Simulation summary

| Compound | Symmetry | Case | Theory | Theoretical max. energy gap near E_F [eV] | Theoretical HOMO-LUMO gap [eV] |
|---|---|---|---|---|---|
| MgSnC₂O₆ | R3̄, rhombohedral | neutral V(C), 40-atom supercell | DSH | 3.253 | 1.737 |